Calculated properties

Holes in zinc molybdenum nitride (ZnMoN<sub>2</sub>) in P6<sub>3</sub>/mmc, #194 was studied in HSE06+SOC, where its largest ratio of power factor to scattering time at 900 K equals 18 ×10¹⁰ W/(m K² s).

intermetallic Cr<sub>2</sub>Ni<sub>5</sub>Ir<sub>2</sub> in P-1, #2 was studied in DFT (r2SCAN), where its Ir NQCC (absolute value) equals 139 MHz and its highest Ir NQR frequency equals 73.3 MHz.

Within r2SCAN+U shifted to the HSE06 gap, BaGeMoO<sub>5</sub> in C2/c, #15 is found to have an α at 589 nm (direct transitions only) of 13 per μm.

Within DFT (r2SCAN), SrIrGa in P4/nmm is found to have an Ir NQCC (absolute value) of 505 MHz and a highest Ir NQR frequency of 253 MHz.

Within r2SCAN+rVV10, Li4Eu3Bi4 in Immm is found to have a DOS(E<sub>F</sub>) (with SOC) of 0.45 per eV per atom.

intermetallic Ba<sub>2</sub>SrCaPt in P4/mmm, #123 was studied in DFT (r2SCAN), where its principal component of the electric field gradient at the platinum site equals -7.88 ×10²¹ V/m² and its (V<sub>xx</sub> − V<sub>yy</sub>)/V<sub>zz</sub> at the Pt site equals 0.00.

Within r2SCAN with HSE06 band edges, S substituting for N in Zn<sub>2</sub>GaO<sub>2</sub>N in Cmc2<sub>1</sub>, #36 (equilibrated with the crystal's decomposition phases) (remark: further charges may be stable) is found to have a midgap formation energy of 0.27 eV.

Within r2SCAN+SOC, Fe<sub>6</sub>GeB<sub>2</sub> in Immm, #71 is found to have a magnetocrystalline anisotropy K of 0.13 MJ/m³, a μ₀H_K of 0.18 T and an upper limit of the energy product of 231 kJ/m³.

Within HSE06+SOC, MoSeS (molybdenum sulfide selenide) in P-3m1, #164 is found to have a 600 K intrinsic carrier concentration of 7.1e+14 per cm³.

Holes in Ruddlesden-Popper barium orthostannate in I4/mmm, #139 was studied in HSE06+SOC, where its largest ratio of power factor to scattering time at 300 K equals 26 ×10¹⁰ W/(m K² s), its largest ratio of power factor to scattering time at 600 K equals 41 ×10¹⁰ W/(m K² s) and its largest ratio of power factor to scattering time at 900 K equals 47 ×10¹⁰ W/(m K² s).

intermetallic VMoRhIr in Pmmm, #47 was studied in DFT (r2SCAN), where its (V<sub>xx</sub> − V<sub>yy</sub>)/V<sub>zz</sub> at the Mo site equals 0.56.

Within DFT (r2SCAN), a neutral Al monovacancy in scandium manganese aluminum silicide (Sc<sub>3</sub>MnAl<sub>3</sub>Si<sub>2</sub>) in P-62m, #189 (Al-rich conditions) (remark: ends as Mn on Al's site beside a vacancy of Mn) is found to have a defect formation energy of 1.6 eV.

193Ir Mössbauer spectroscopy of intermetallic YIr<sub>4</sub>Zn<sub>8</sub> in I4/mmm, #139 was studied in DFT (r2SCAN), where its quadrupole splitting (QS) at the Ir site equals -4.39 mm/s, its principal component of the electric field gradient at the iridium site equals -28.5 ×10²¹ V/m² and its (V<sub>xx</sub> − V<sub>yy</sub>)/V<sub>zz</sub> at the Ir site equals 0.06.

Al substituting for Ti in Ca<sub>2</sub>TiSnSi<sub>2</sub>O<sub>10</sub> in P-1, #2 (at the allowed chemical potentials that minimize its formation energy) was studied in r2SCAN with HSE06 band edges, where its midgap formation energy equals 0.77 eV.

yttrium gold arsenide (YAuAs<sub>2</sub>) in Cmce, #64 was studied in DFT (r2SCAN), where its principal component of the electric field gradient at the gold site equals 7.85 ×10²¹ V/m², its (V<sub>xx</sub> − V<sub>yy</sub>)/V<sub>zz</sub> at the Au site equals 0.45, its Au NQCC (absolute value) equals 104 MHz and its highest Au NQR frequency equals 53.6 MHz.

Within DFT (r2SCAN), the 197Au Mössbauer spectrum of ScAuGa2 in Cmcm is found to have a quadrupole splitting (QS) at the Au site of 1.02 mm/s, a principal component of the electric field gradient at the gold site of 9.14 ×10²¹ V/m² and a (V<sub>xx</sub> − V<sub>yy</sub>)/V<sub>zz</sub> at the Au site of 0.58.

Within r2SCAN with HSE06 band edges, Mn substituting for Ga in 2H-gallium(III) phosphide (at the allowed chemical potentials that minimize its formation energy) is found to have a defect formation energy ΔH<sub>D</sub>,q (q = 0, E<sub>F</sub> = E<sub>V</sub>) of 1.39 eV.

c-Zr3N4 in I-43d (at 600 K) was studied in DFT (r2SCAN), where its cutoff frequency for 50% of the phonon heat transport equals 103 cm-1.

Cr2SnTeO8 in Cmmm was studied in r2SCAN+SOC, where its magnetocrystalline anisotropy K equals 0.0033 MJ/m³ and its MAE equals 0.0014 meV per magnetic atom.

Within DFT (r2SCAN), 193Ir Mössbauer spectroscopy of intermetallic ScMgIrPt in P4mm, #99 is found to have a quadrupole splitting (QS) at the Ir site of -1.28 mm/s, a principal component of the electric field gradient at the iridium site of -8.29 ×10²¹ V/m² and a (V<sub>xx</sub> − V<sub>yy</sub>)/V<sub>zz</sub> at the Ir site of 0.00.

Sn<sub>4</sub>GeTe<sub>4</sub>Se in R3m, #160 was studied in HSE06+SOC, where its Seebeck coefficient along a at zero doping and T = 600 K equals 15 μV K⁻¹, its Seebeck coefficient along a at zero doping and T = 900 K equals 4 μV K⁻¹, its intrinsic Seebeck coefficient along the c axis at 300 K equals -332 μV K⁻¹, its intrinsic Seebeck coefficient along the c axis at 600 K equals -262 μV K⁻¹ and its intrinsic Seebeck coefficient along the c axis at 900 K equals -168 μV K⁻¹.

Within r2SCAN+SOC, yttrium iron fluoride (YFeF<sub>6</sub>) in R-3, #148 is found to have an orbital moment of Fe for c-axis magnetisation of 0.010 μB and an orbital magnetic moment of iron with spins along the a axis of 0.010 μB.

Within r2SCAN+SOC, intermetallic Pd<sub>7</sub>Pt<sub>3</sub> in C2/m, #12 is found to have a magnetocrystalline anisotropy K of 3.33 MJ/m³, a MAE of 0.31 meV per magnetic atom, a μ₀H_K of 29 T, a magnetic hardness parameter of 6.98 and an upper limit of the energy product of 17 kJ/m³.

CdSnSbAs in Cc was studied in r2SCAN+rVV10, where its root-mean-square displacement of antimony atoms along a at 298 K equals 0.116 Å, its Sb rms displacement from equilibrium along b, ⟨u_b²⟩^(1/2), at 298 K equals 0.116 Å, its Sb c-axis RMS displacement at 298 K equals 0.126 Å, its root-mean-square displacement of arsenic atoms along a at 298 K equals 0.116 Å, its As rms displacement from equilibrium along b, ⟨u_b²⟩^(1/2), at 298 K equals 0.116 Å and its As c-axis RMS displacement at 298 K equals 0.111 Å.